## V_Ga near the interface of SiO$_{2}$ on polar Al$_{0.25}$Ga$_{0.75}$N surfaces, Al$_{0.25}$Ga$_{0.75}$N side of interface 2, the N-face (000$\bar{1}$) of Al$_{0.25}$Ga$_{0.75}$N facing SiO$_{2}$, 3.9 Å in, 4 N neighbours
HSE results
remark: one site in one model; shallow levels aren't counted; the defect moves or rebonds away from this site; includes a wider rearrangement of the stack
energetically favoured charge state with E$_{F}$ at the top of the Al$_{0.25}$Ga$_{0.75}$N valence band: 4 e
equilibrium charge state with E$_{F}$ at the conduction band edge of Al$_{0.25}$Ga$_{0.75}$N: -3 e

## Si on Ga's site with added H near the interface of Si3N4 on the polar faces of Al0.25Ga0.75N, 3.2 Å into Al$_{0.25}$Ga$_{0.75}$N from its metal-face (0001) plane, which forms interface 1 with Si$_{3}$N$_{4}$
HISS results
remark: one site in one model; shallow levels aren't counted; the passivant doesn't stay bonded at the defect; its depth differs with its charge
energetically favoured charge state with E$_{F}$ at the top of the Al$_{0.25}$Ga$_{0.75}$N valence band: 2 e
equilibrium charge state with E$_{F}$ at the conduction band edge of Al$_{0.25}$Ga$_{0.75}$N: 0.00 e